Q: What does GGA-PBEsol give for LaRh2NiGa4 [R-3m]?
A: The density of states within about 0.2 eV of the Fermi level is 0.474 states/eV per atom, the shear modulus (Hill average) is 47.03 GPa, the Young's modulus (Hill average) is 124.8 GPa, the elastic constant C11 is 220.0 GPa, the elastic constant C12 is 108.9 GPa and the elastic constant C13 is 74.57 GPa.

Task: estimate the rev-vdW-DF2 result for a neutral Se vacancy (site 4 of 7) in Zr2Sn3S3Se7 [P1] (30-atom cell, from the pure elements) (remark: doubtful: it includes the strain energy of another functional's geometry).
Answer: formation energy 0.8 eV

Q: What does r²SCAN-L give for a neutral Al vacancy in Sc2FeAl4Si2 [I4/mmm] (36-atom cell)?
A: The density of states within about 0.4 eV of the Fermi level is 0.455 states/eV per atom.

Q: What does SevenNet-0+D3(BJ) (machine-learned potential) give for monoclinic CdSr$_{2}$TeO$_{6}$(010) [C2/m] (8.6 Å film)?
A: The surface energy is 1.1 J/m2.

Q: What does GGA-PBEsol give for the neutral Rh vacancy in monoclinic RhZrMg$_{2}$ [C2/m] (32-atom cell)?
A: The density of states within about 0.4 eV of the Fermi level is 0.620 states/eV per atom.

Task: estimate the GGA-PBEsol result for a neutral Al antisite on the Nb site in hexagonal Al$_{3}$NiNb$_{2}$ [P6$_{3}$/mmc] (36-atom cell, from the pure elements).
Answer: formation energy 1.5 eV

Task: estimate the r²SCAN result for trigonal GeSi$_{5}$C$_{2}$ [P3m1].
Answer: lattice constant a 3.429 Å, lattice constant c 11.83 Å, density 3.268 g/cm³, mean distance to the nearest neighbour 2.060 Å and shortest distance between two atoms 1.923 Å

Task: estimate the r²SCAN result for Hf substituting for Zr in Y3ZrO [R-3m] (1 in 7).
Answer: substitution energy 0.2 eV

Task: estimate the optB88-vdW result for a substitutional Zn impurity at the Co site in cubic CuCo$_{4}$Nb [F-43m] (1 in 16) (remark: doubtful).
Answer: net spin moment of the cell 9.125 μB

Task: estimate the r²SCAN result for a neutral Au antisite on the Ti site (8-fold site) in tetragonal AlInAu$_{2}$Pd$_{2}$Ti$_{2}$ [P-4m2] (32-atom cell).
Answer: mean outward shift of the defect site's first shell of neighbours 0.127 Å and largest shift of a host atom 0.155 Å

Q: What does HSE give for rocksalt lead polonide(110) (13.9 Å film)?
A: The electron affinity is 4.0 eV.

Q: What does HSE12 give for the (110) surface of Rh2NiSn [Fm-3m] (6.5 Å film) (remark: doubtful: it includes the strain energy of another functional's geometry)?
A: The surface energy is 0.9 J/m2.

Task: estimate the GGA-PBEsol result for Ta substituting for Co in B2 CoAl [Pm-3m] (1 in 16).
Answer: density of states within about 0.4 eV of the Fermi level 0.582 states/eV per atom, spin polarisation near the Fermi level 13.21 %, net spin moment of the cell 3.636 μB and largest spin moment on one atom 0.507 μB

Task: estimate the GAM result for monoclinic Ti$_{2}$Se$_{3}$(010) [P2$_{1}$/m] (7.0 Å film) (remark: doubtful: it includes the strain energy of another functional's geometry).
Answer: surface energy 0.4 J/m2

Q: What does LDA give for a neutral He interstitial defect in trigonal ZrAgKF$_{6}$ [P312] (27-atom cell, from the pure elements) (remark: doubtful: it includes the strain energy of another functional's geometry)?
A: The formation energy is 0.0 eV.

Q: What does GGA-PBEsol give for elpasolite NiNaRb$_{2}$F$_{6}$(110) (5.9 Å film)?
A: The surface energy is 0.4 J/m2.

Q: What does HSE give for tetragonal Pt$_{7}$V(100) [I4/mmm] (3.9 Å film)?
A: The magnetic moment is 0.0 μB/atom.

Q: What does r²SCAN give for tetragonal AuBa$_{2}$(100) [I4/mcm] (3.9 Å film)?
A: The density of states within about 0.2 eV of the Fermi level is 0.947 states/eV per atom.

Q: What does r²SCAN give for Mg4In3Ga2 [C2/m]?
A: The formation energy is -0.1 eV/atom.

Task: estimate the HSE result for the (010) surface of ZrIrGa2 [Cmcm] (9.7 Å film).
Answer: calculated band gap 0.0 eV

Q: What does HSE12+SOC give for rhombohedral IrLa$_{2}$Ca(11-20) [R-3m] (8.3 Å film)?
A: The density of states within about 0.2 eV of the Fermi level is 0.726 states/eV per atom.

Task: estimate the r²SCAN result for trigonal Fe$_{4}$MoTa(10-10) [P-3m1] (8.1 Å film) (remark: doubtful).
Answer: work function 4.4 eV

Task: estimate the HSE result for the (001) surface of Zr6N2O [Pnnm] (4.9 Å film).
Answer: work function 3.2 eV

Q: What does GGA-PBEsol give for orthorhombic Pt$_{2}$B(010) [Pnnm] (11.2 Å film) (remark: doubtful)?
A: The density of states within about 0.2 eV of the Fermi level is 0.437 states/eV per atom.

Q: What does MGGAC give for the (100) surface of KInTe2 [I4/mcm] (17.1 Å film)?
A: The electron affinity is 3.9 eV.

Q: What does PET-OMat-S (machine-learned potential) give for Rh substituting for Cu in stannite Cu2ZnGeS4 [I-42m] (1 in 8)?
A: The substitution energy is 1.5 eV.

Q: What does r²SCAN give for tetragonal RuRb$_{2}$Cl$_{4}$Br$_{2}$ [I4/mmm]?
A: The magnetic moment is 0.2 μB/atom.

Task: estimate the HSE result for rhombohedral Ti$_{2}$Hf$_{2}$C$_{3}$N [R-3m] (remark: doubtful: it includes the strain energy of another functional's geometry).
Answer: formation energy -1.2 eV/atom

Q: What does GGA-PBEsol give for monoclinic In$_{2}$Mg [C2/c]?
A: The lattice constant a is 6.415 Å, the lattice constant b is 6.399 Å and the lattice constant c is 14.09 Å.

Task: estimate the GGA-PBEsol result for a substitutional Sn impurity at the Ge site in tetragonal MnLaGe [P4/nmm] (1 in 8).
Answer: substitution energy 0.7 eV

Task: estimate the HSE result for monoclinic Al$_{3}$GaN$_{2}$P$_{2}$(010) [Cm] (5.2 Å film).
Answer: calculated smallest direct gap 2.378 eV

Q: What does HSE give for orthorhombic TiInF$_{5}$(010) [Imm2] (13.4 Å film)?
A: The calculated smallest direct gap is 2.545 eV.